formula & space group & case & functional & remark & result & measured \\
\hline
ZrCoSi & Pnma, no. 62 & (0 1 0) surface plane, 3.8 Å slab & DFT-LDA & - & work function 4.3 eV & - \\
In2Ga2As3Sb & Cm & (010) surface, 4.2 Å film & r2SCAN meta-GGA & - & ionization energy 5.3 eV & - \\
Sr2OsH6 & Fm-3m, no. 225 & (1 1 0) surface plane, 8.0 Å slab & TASK & - & ionization energy 3.5 eV & - \\
K4Cu2AsSb & Amm2, no. 38 & neutral v_K (site 2 of 2), 32 atoms/cell & GGA-PBEsol & doubtful & net spin moment of the cell 0.341 μB; largest spin moment on one atom 0.019 μB & - \\
Zn2SeTe & I-42d & - & HSE06 hybrid DFT & - & computed band gap 2.1 eV & ZnSe0.5Te0.5 (alloy, F-43m): band gap 2.12 eV \\
CsMgTlCl6 & P312, no. 149 & (11-20) surface plane, 13.3 Å slab & HISS+SOC & - & electron affinity 4.8 eV & - \\
Ag9Cu & P4/mmm, no. 123 & (1 1 0) surface plane, 6.1 Å slab & r2SCAN meta-GGA & - & work function 4.3 eV & - \\
cubic Mg3N2 & - & Fe_Mg, substituted fraction x = 1/24 & PBEsol+DMFT & - & largest lasting moment of a d shell in the paramagnet 3.786 μB; largest instantaneous moment of a d shell 3.825 μB & - \\